Compound & Symmetry & Method & Result \\
\hline
intermetallic La$_{6}$CuIn$_{5}$ & Cmmm & DFT-r2SCAN & plasma energy ħω_p 2.37 eV; root mean square (RMS) electron velocity on the Fermi surface 2.83 ×10⁵ m/s; ρλ 31.3 ×10⁻¹⁶ Ω m²; ω$_{p}$,min 2.29 eV; largest principal plasma frequency 2.50 eV; figure of merit ρλ along the optimal transport axis 28.6 ×10⁻¹⁶ Ω m² \\
LaTiF$_{7}$ (lanthanum titanium fluoride) & P2$_{1}$/c & DFT-r2SCAN & lanthanum 5d occupation number per atom 0.8; centroid of the occupied La 5d PDOS (E$_{VBM}$ = 0) -2.03 eV; lanthanum 4f occupation number per atom 0.2; centroid of the occupied La 4f PDOS (E$_{VBM}$ = 0) -1.23 eV; titanium 3d occupation number per atom 1.7; centroid of the occupied Ti 3d PDOS (E$_{VBM}$ = 0) -2.78 eV \\
ZnCoO(PO$_{4}$) & P$\bar{1}$ & DFT-HSE06 & magnitude of the largest Co magnetic moment within atomic spheres 2.98 μ_B; magnitude of the largest O magnetic moment within atomic spheres 0.19 μ_B \\
C$_{2}$H$_{4}$N$_{6}$O$_{2}$ & C2/c & r2SCAN + spin-orbit coupling & r2SCAN-calculated gap including spin-orbit effects 2.02 eV \\
intermetallic Pd$_{4}$AuBi & C2/m & DFT-r2SCAN & electric field gradient V$_{zz}$ at Bi 29.2 ×10²¹ V/m²; asymmetry parameter of the electric field gradient at Bi 0.45; magnitude of the Bi quadrupole coupling constant 298 MHz; highest NQR transition frequency for Bi 48.8 MHz \\
Y4Sc3S8 & C2/m & DFT-r2SCAN & imaginary part of the interband dielectric function at 3 eV 0.74; imaginary part of the interband dielectric function at 5 eV 5.5 \\
Rb$_{2}$CeYS$_{4}$ (rubidium cerium yttrium sulfide) & P2/m & r2SCAN+rVV10 shifted to the HSE06 gap & zero-frequency electronic refractive index 1.99; high-frequency dielectric constant ε$_{∞}$ 3.97; refractive index at 589 nm 2.05; static electronic birefringence 0.080; Δn(589 nm) 0.093; Abbe number 24 \\
LaIr$_{2}$GeAs & P4/nmm & DFT-r2SCAN & imaginary part of the interband dielectric function at 3 eV 12; imaginary part of the interband dielectric function at 5 eV 11 \\
glauberite (sodium calcium sulfate) & - & DFT-HSE06 & theoretical band gap 7.6 eV \\
Y$_{2}$Ti$_{4}$Al$_{3}$N$_{3}$ (yttrium titanium aluminum nitride) & C2/c & DFT-r2SCAN & stiffness matrix element C$_{44}$ 94.3 GPa; stiffness matrix element C$_{55}$ 90.9 GPa; stiffness matrix element C$_{66}$ 114 GPa; stiffness matrix element C$_{15}$ 1.9 GPa; stiffness matrix element C$_{25}$ 0.6 GPa; stiffness matrix element C$_{35}$ 0.1 GPa \\
PdAu5Zn4 & P4/mmm & DFT-r2SCAN & perceptual lightness L* 88; a* (CIELAB colour) 2; CIELAB yellow-blue coordinate b* 5; C*$_{ab}$ 6 \\
Ba3SrIn2 & Pmc21 & DFT-r2SCAN & avg. Bader charge (Ba) 0.97 e; avg. Bader charge (Sr) 1.19 e; avg. Bader charge (In) -2.05 e \\